## Na3CoO2 (P42/mnm), (100) surface, 13.9 Å film
DFT (r2SCAN) results
E_vac − E_CBM: 1.59 eV

## SnSrLi2Se4 (I-42m), (100) surface plane, 7.0 Å thick
HISS+SOC results
E_vac − E_CBM: 3.69 eV

## SnMgO2 (Pmm2), sheet, 1-layer
DFT (r2SCAN) results
remark: doubtful
E_vac − E_CBM: 1.93 eV

## CoLa4Cl5 (C2/m), (100) surface plane, 16.0 Å thick
DFT (LDA) results
E_vac − E_CBM: 2.80 eV

## RbInP (C2/m), (010) surface, 8.3 Å film
DFT-PBEsol results
E_vac − E_CBM: 2.10 eV

## ThSe2Cl2 (C2/m), sheet, layer count 3
vdW-DF-cx results
E_vac − E_CBM: 4.55 eV

## Ca2SiS4 (Fddd), (010) surface, 11.9 Å film
DFT-PBEsol results
E_vac − E_CBM: 3.28 eV

## BaSn2O3 (C2/c), (110) surface, 15.0 Å film
r²SCAN+D3(BJ) results
E_vac − E_CBM: 3.32 eV

## Cd3Mg2Se2Te3 (Imm2), (010) surface plane, 8.9 Å thick
DFT (LDA) results
E_vac − E_CBM: 4.10 eV

## Al2GaB2N5 (Imm2), (010) surface plane, 7.1 Å thick
sX-LDA results
E_vac − E_CBM: 2.38 eV

## FrLuSe2 (R-3m), (11-20) surface, 6.2 Å film
r²SCAN+rVV10 results
E_vac − E_CBM: 2.21 eV

## Pt3TiTeSe7 (Cm), sheet, 2 layers
r²SCAN+D3(BJ) results
remark: doubtful
E_vac − E_CBM: 5.35 eV

## SnCsS3 (P-1), (110) surface plane, 7.2 Å thick
hybrid DFT (HSE06) results
E_vac − E_CBM: 2.52 eV

## NbAgRb2Se4 (Fddd), (100) surface plane, 6.0 Å thick
hybrid DFT (HSE06) results
E_vac − E_CBM: 3.27 eV

## LiInSi2O6 (C2/c), (001) surface, 5.1 Å film
HSE12 results
E_vac − E_CBM: 3.89 eV

## CaBa2S3 (Immm), (001) surface plane, 13.0 Å thick
DFT (LDA) results
E_vac − E_CBM: 1.19 eV

## scheelite-type HfGeO4, (101) surface plane, 13.2 Å thick
vdW-DF3-opt1 results
E_vac − E_CBM: 3.05 eV

## YScInN3 (Pmmn), (010) surface, 9.4 Å film
DFT (r2SCAN) results
E_vac − E_CBM: 2.30 eV

## VBiO4 (Pbcn), (010) surface plane, 11.9 Å thick
DFT-PBEsol results
E_vac − E_CBM: 4.91 eV

## BaSrSi (Pnma), (100) surface, 12.6 Å film
r²SCAN+SOC results
E_vac − E_CBM: 1.50 eV

## Cd2MgCl6 (C2/m), sheet, layer count 3
rVV10 results
E_vac − E_CBM: 4.46 eV

## Cd4ZnS4Se (Imm2), (010) surface, 8.1 Å film
vdW-DF-C09 results
E_vac − E_CBM: 4.04 eV

## ScNa3F6 (P2_1/c), (001) surface plane, 12.2 Å thick
HISS results
E_vac − E_CBM: 0.74 eV

## KCsC2 (Pnma), (010) surface plane, 11.7 Å thick
DFT-PBEsol results
remark: doubtful: the cell isn't fully relaxed
E_vac − E_CBM: 0.80 eV